Computed values

Task: estimate the DD-PBE0 result for one added water molecule (whole or as two hydroxyls) in amorphous In-Ga-Zn oxide (In:Ga:Zn = 1:3:6) (at a site beside a void where it rests at charge 0 as two hydroxyls, with O bonded to Zn at 1.96 Å, Zn at 2.01 Å, Zn at 2.08 Å, and O bonded to Zn at 1.96 Å, Zn at 1.97 Å, Fermi level at the conduction band minimum, against water vapour) (remark: a learned potential made the glass; not checked against measurements, and a related check on crystals missed; without dispersion; one site in one model).
Answer: formation energy in charge state 0 -1.28 eV

Task: estimate the DFT (r2SCAN) result for F on O's site in amorphous In-Ga oxide (In:Ga = 3:1) (at an O site originally bonded to Ga at 1.97 Å, In at 2.12 Å, In at 2.19 Å, In at 2.32 Å, Fermi level at the conduction band minimum, against ½F2 and ½O2) (remark: a learned potential made the glass; not checked against measurements; one site in one model).
Answer: formation energy in charge state +1 -1.77 eV

Task: estimate the DD-PBE0 result for a single Cl-for-O substitution in a low-density model of amorphous InGaZnO4 at 5.53 g/cm³ (at an O site originally bonded to Zn at 2.07 Å, In at 2.09 Å, In at 2.15 Å, Zn at 2.17 Å, Fermi level at the conduction band minimum, against ½Cl2 and ½O2) (remark: a learned potential made the glass; not checked against measurements; one site in one model).
Answer: formation energy in charge state +1 2.14 eV and formation energy in charge state -1 2.16 eV

Q: What does optB88-vdW//rev-vdW-DF2 give for CHC(CF3)O on Ir(111) (remark: the same calculation in rev-vdW-DF2 missed its lab check)?
A: The formation energy referenced to gas-phase CH4, H2O, HF and H2 is 4.42 eV.

Task: estimate the DFT (r2SCAN) result for an N vacancy near the Si3N4/Al0.25Ga0.75N interface, polar faces of Al0.25Ga0.75N (Al0.25Ga0.75N(000-1)/a-Si3N4, N face, interface 2, 5.3 Å into a-Si3N4, site coordinated by 3 Si, Fermi energy at the Al0.25Ga0.75N valence-band edge, vs. N2 molecules) (remark: one site in one model; includes a wider rearrangement of the stack; not converged with the cell's size; not checked against measurements).
Answer: defect formation energy in charge state +3 -3.52 eV

Task: estimate the r2SCAN+rVV10//rev-vdW-DF2 result for Ni(CH2CHCH2)Cp adsorbed on Ni/Si-terminated NiSi(111) precovered with 13.0 Si per nm² (periodic surface cell of 1.16 square nanometres) (remark: the same calculation in rev-vdW-DF2 missed its lab check on clean surfaces).
Answer: formation energy (against Ni(CH2CHCH2)Cp(g)) -0.60 eV

Q: What does r2SCAN+rVV10//rev-vdW-DF2 give for CCCHCO adsorbed on the (111) facet of CoSi2 with Si as the terminating layer (remark: the same calculation in rev-vdW-DF2 missed its lab check)?
A: The formation energy referenced to gas-phase CH4, H2O and H2 is 7.19 eV.

Q: What does r2SCAN+rVV10//rev-vdW-DF2 give for SiN on Al-terminated gamma-TiAl(110) (remark: the same calculation in rev-vdW-DF2 missed its lab check; the slab's lower magnetic state isn't used)?
A: The formation energy referenced to gas-phase NH3, SiH4 and H2 is -1.24 eV.

Q: What does rev-vdW-DF2 give for CCOH on Ru(10-11) (remark: this method missed its lab check)?
A: The formation energy referenced to gas-phase CH4, H2O and H2 is 2.03 eV.

Q: What does hybrid DFT (HSE06) give for N_O in amorphous In-Ga-Zn-O (In:Ga:Zn = 10:1:1) (on the oxygen site formerly bound to zinc at 1.97 Å, indium at 2.13 and 2.21 Å and gallium at 2.15 Å, Fermi energy at the conduction band edge, with respect to ½N2 and ½O2) (remark: a learned potential made the glass; not checked against measurements, and a related check on crystals missed; a single hole may be bound too weakly; one site in one model)?
A: The formation energy in charge state 0 is 4.64 eV.

Q: What does DFT (r2SCAN) give for F_O in amorphous In-Ga-Zn-O (In:Ga:Zn = 2:1:3) (at an O site originally bonded to Ga at 1.84 Å, Zn at 2.00 Å, Ga at 2.15 Å, In at 2.18 Å, Fermi level at the conduction band minimum, against ½F2 and ½O2) (remark: a learned potential made the glass; not checked against measurements; one site in one model)?
A: The formation energy in charge state +1 is -0.86 eV.

Q: What does optB88-vdW//rev-vdW-DF2 give for adsorbed CH2C on Al/Ni-terminated NiAl(110) (remark: the same calculation in rev-vdW-DF2 missed its lab check)?
A: The ΔEf [CH4(g)/H2(g) reference] is 2.67 eV.